InTe [Fm-3m], -1% biaxial strain in the (001) plane by revPBE -> density of states within about 0.2 eV of the Fermi energy 0.423 states/eV per atom
rhombohedral ZnGeN2 [R-3m] by PET-OMAD-S+D3(BJ) (machine-learned potential) -> Hill-averaged shear modulus GH 117.0 GPa, Young's modulus E in the Hill approximation 297.8 GPa, c11 476.9 GPa, c12 124.9 GPa, c13 79.41 GPa, c33 447.3 GPa
PtSSe, two-dimensional (2D) nanosheet by DFT-r2SCAN -> average distance from each atom to its closest neighbor 2.466 Å, distance between the outermost atomic planes 2.909 Å, a-axis length 3.502 Å, average distance from the Pt site to its 6 nearest neighbors 2.493 Å
CdSnSe2, two-dimensional (2D) nanosheet, uniaxial strain εxx = +3%, x ∥ shortest lattice vector by DFT-PBEsol -> CBM effective mass 0.32 m_0
hexagonal GaBAs2 [P-6m2] by rVV10 -> calculated band gap Eg 0.00 eV
monoclinic PdPtSe3S [P21], +3% strain along the [010] axis, no transverse cell relaxation by HSE06@PBE -> calculated band gap Eg 0.91 eV
rhombohedral Mg2AsI [R3m] by PET-OMAD-S (machine-learned potential) -> lowest zone-centre optic mode frequency (negative when imaginary) 40.49 cm⁻¹
rhombohedral K4PI [R-3m] by DFT (LDA) -> calculated band gap Eg 0.00 eV